1. HfNb3C3 [I4_132, #214], neutral carbon monovacancy, C-rich chemical potentials: r2SCAN meta-GGA defect formation energy 2.09 eV
2. CoHf3Te6 [R-3, #148]: r2SCAN meta-GGA cell volume per atom 27.1 Å³/atom
3. Zn8P2SeS3Br2 [P-4, #81]: HSE06 hybrid DFT density 4.31 g/cc
4. La3SnC [Pm-3m, #221]: r2SCAN meta-GGA enthalpy of formation -0.62 eV/atom
5. Rb2Ta2WTeO12 [C2/m, #12], (011)-oriented surface: r2SCAN meta-GGA (remark: may be polar) surface energy 1.12 J/m^2
6. ZnWN2 [P6_3/mmc, #194]: HSE06 hybrid DFT calculated minimum direct band gap 2.23 eV, calculated band gap including spin-orbit coupling 1.19 eV
7. Ra2MgH2S2 [I4/mmm, #139]: HSE06 hybrid DFT magnetization M 0.00 μB/atom
8. MgGa2Te4 [Pc, #7]: HSE06 hybrid DFT calculated band-gap energy 2.16 eV
9. CsSc3Te4 [R-3m]: r2SCAN meta-GGA cell volume per atom 30.9 Å³/atom
10. Zr3TaN4 [P4/mmm, #123], neutral nitrogen monovacancy, N-rich chemical potentials: GGA-PBEsol defect formation energy 2.07 eV
11. Mg10V2O13 [P-1, #2]: r2SCAN meta-GGA magnetization M 0.00 μB/atom
12. HfTa3Si2 [Cmmm, #65], (110)-oriented surface: r2SCAN meta-GGA surface energy 2.61 J/m^2